formula  symmetry  system  theory  result
Pr5Sn3  P63/mcm  119Sn Mössbauer spectrum  r2SCAN  Sn IS vs. CaSnO₃ or SnO₂ 1.88 mm/s; Sn quadrupole splitting -0.94 mm/s; electric field gradient Vzz at Sn 11.4 ×10²¹ V/m²; asymmetry parameter η of the Sn EFG tensor 0.11
monoclinic SnCeNa₂I₈  P2/m, no. 10  Sn-119 Mossbauer data  r2SCAN+rVV10  Sn IS vs. CaSnO₃ or SnO₂ 3.26 mm/s; Sn quadrupole splitting 0.57 mm/s; electric field gradient Vzz at Sn -6.90 ×10²¹ V/m²; asymmetry parameter η of the Sn EFG tensor 0.04
La2SnO2  I4/mmm  119Sn Mössbauer spectrum  r2SCAN  Sn IS vs. CaSnO₃ or SnO₂ 2.29 mm/s; Sn quadrupole splitting 3.63 mm/s; electric field gradient Vzz at Sn -43.7 ×10²¹ V/m²; asymmetry parameter η of the Sn EFG tensor 0.00
Sr2Ag3In4Sn  P-4m2  119Sn Mössbauer spectrum  r2SCAN  Sn IS vs. CaSnO₃ or SnO₂ 2.07 mm/s; Sn quadrupole splitting 0.56 mm/s; electric field gradient Vzz at Sn -6.75 ×10²¹ V/m²; asymmetry parameter η of the Sn EFG tensor 0.00
orthorhombic SnBeAsP  I2₁2₁2₁, no. 24  Sn-119 Mossbauer data  r2SCAN  Sn IS vs. CaSnO₃ or SnO₂ 1.72 mm/s; Sn quadrupole splitting 0.17 mm/s; electric field gradient Vzz at Sn -1.95 ×10²¹ V/m²; asymmetry parameter η of the Sn EFG tensor 0.48
beta-SnSe  Cmcm, no. 63  Sn-119 Mossbauer data  r2SCAN+rVV10  Sn IS vs. CaSnO₃ or SnO₂ 3.43 mm/s; Sn quadrupole splitting 1.15 mm/s; electric field gradient Vzz at Sn -13.8 ×10²¹ V/m²; asymmetry parameter η of the Sn EFG tensor 0.08
tetragonal SnBeAg₂S₄  I4̄2m, no. 121  Sn-119 Mossbauer data  r2SCAN  Sn IS vs. CaSnO₃ or SnO₂ 1.43 mm/s; Sn quadrupole splitting -0.47 mm/s; electric field gradient Vzz at Sn 5.68 ×10²¹ V/m²; asymmetry parameter η of the Sn EFG tensor 0.00
tetragonal SnZn₂Mg₅  I4/mcm, no. 140  Sn-119 Mossbauer data  r2SCAN  Sn IS vs. CaSnO₃ or SnO₂ 2.08 mm/s; Sn quadrupole splitting -0.51 mm/s; electric field gradient Vzz at Sn 6.11 ×10²¹ V/m²; asymmetry parameter η of the Sn EFG tensor 0.00
orthorhombic SnBaS₂  Pnma, no. 62  Sn-119 Mossbauer data  r2SCAN+rVV10  Sn IS vs. CaSnO₃ or SnO₂ 3.09 mm/s; Sn quadrupole splitting 1.37 mm/s; electric field gradient Vzz at Sn -16.4 ×10²¹ V/m²; asymmetry parameter η of the Sn EFG tensor 0.24
tetragonal SnAg₁₄Mg  P4/mmm, no. 123  Sn-119 Mossbauer data  r2SCAN  Sn IS vs. CaSnO₃ or SnO₂ 2.00 mm/s
monoclinic SnRh₂K₂O₆  C2/m, no. 12  Sn-119 Mossbauer data  r2SCAN  Sn IS vs. CaSnO₃ or SnO₂ 0.68 mm/s; Sn quadrupole splitting -0.89 mm/s; electric field gradient Vzz at Sn 10.7 ×10²¹ V/m²; asymmetry parameter η of the Sn EFG tensor 0.02
monoclinic SnPbRbBr₅  C2/c, no. 15  Sn-119 Mossbauer data  r2SCAN+rVV10  Sn IS vs. CaSnO₃ or SnO₂ 3.95 mm/s; Sn quadrupole splitting 0.54 mm/s; electric field gradient Vzz at Sn -5.88 ×10²¹ V/m²; asymmetry parameter η of the Sn EFG tensor 0.85
orthorhombic SnBr₂  Pnma, no. 62  Sn-119 Mossbauer data  r2SCAN+rVV10  Sn IS vs. CaSnO₃ or SnO₂ 3.96 mm/s; Sn quadrupole splitting 0.57 mm/s; electric field gradient Vzz at Sn -6.71 ×10²¹ V/m²; asymmetry parameter η of the Sn EFG tensor 0.34
cubic SnPtNi₂  Fm3̄m, no. 225  Sn-119 Mossbauer data  r2SCAN  Sn IS vs. CaSnO₃ or SnO₂ 1.33 mm/s; Sn quadrupole splitting 0.00 mm/s
tetragonal Sn₂AgMgBa  I4̄m2, no. 119  Sn-119 Mossbauer data  r2SCAN  Sn IS vs. CaSnO₃ or SnO₂ 1.94 mm/s; Sn quadrupole splitting 1.05 mm/s; electric field gradient Vzz at Sn -11.2 ×10²¹ V/m²; asymmetry parameter η of the Sn EFG tensor 0.90
TiSn2Se6  C2/m  119Sn Mössbauer spectrum  r2SCAN+rVV10  Sn IS vs. CaSnO₃ or SnO₂ 1.36 mm/s; Sn quadrupole splitting -0.31 mm/s; electric field gradient Vzz at Sn 3.70 ×10²¹ V/m²; asymmetry parameter η of the Sn EFG tensor 0.19